* freestanding Hf0.5Zr0.5O2 membrane with (111) faces and 5 cation layers, derived from the polar oIII polymorph (Pca2_1), c is the polar axis, cation planes alternate between Hf and Zr, added ion pairs (H⁺ on the negative surface, OH⁻ on the positive), 1 per 1×2 cell of 91 Å²: r2SCAN+rVV10 (remark: not checked against measurements) spacing between cation layers 1 and 2 (counted from the polarization's positive face) 2.963 Å, spacing between cation layers 2 and 3 (counted from the polarization's positive face) 2.952 Å, spacing between cation layers 3 and 4 (counted from the polarization's positive face) 2.955 Å, spacing between cation layers 4 and 5 (counted from the polarization's positive face) 2.943 Å
* a free-standing (011) film of 10 cation layers cut from polar orthorhombic (Pca21) HfO2, polar axis c, bare: r2SCAN+rVV10 (remark: not checked against measurements; it may have no barrier to the lower form; only metastable) spacing between cation layers 1 and 2 (counted from the polarization's positive face) 1.333 Å, spacing between cation layers 2 and 3 (counted from the polarization's positive face) 2.050 Å, spacing between cation layers 3 and 4 (counted from the polarization's positive face) 1.686 Å, spacing between cation layers 4 and 5 (counted from the polarization's positive face) 1.858 Å, spacing between cation layers 5 and 6 (counted from the polarization's positive face) 1.737 Å, spacing between cation layers 6 and 7 (counted from the polarization's positive face) 1.860 Å
* a free-standing (010) film of 6 cation layers cut from monoclinic (P21/c) ZrO2, 1×2 cell, bare: r2SCAN+rVV10 (remark: not checked against measurements) spacing between cation layers 1 and 2 (counted from the surface, mean of both faces) 2.410 Å, spacing between cation layers 2 and 3 (counted from the surface, mean of both faces) 2.669 Å, spacing between cation layers 3 and 4 (counted from the surface, mean of both faces) 2.598 Å